WC run on BaAu3Si in P4/nmm finished: calculated electronic band gap = 0.00 eV